DFT (PBEsol) run on HgSnNP [P3m1], neutral Sn-on-Hg antisite, 36-atom cell, from the pure elements (remark: doubtful: it includes the strain energy of another functional's geometry) finished: ΔEf = -1.01 eV
DFT (PBE) run on Au5Sn [R32], neutral Sn vacancy, 24-atom cell, Sn-rich (remark: doubtful: it includes the strain energy of another functional's geometry) finished: ΔEf = 1.02 eV
DFT-LDA run on tantalum carbide(110) surface [F-43m], 8.4 Å film finished: mean nearest-neighbor separation = 2.022 angstrom, height difference between the highest and lowest nuclei in the film = 6.853 angstrom, shortest interatomic distance = 1.997 angstrom
PET-OMat-S (machine-learned potential) run on ordered Hf0.5Zr0.5N [I4_1/amd] finished: lowest optical-branch frequency at the BZ center (negative for an imaginary mode) = 118.0 cm-1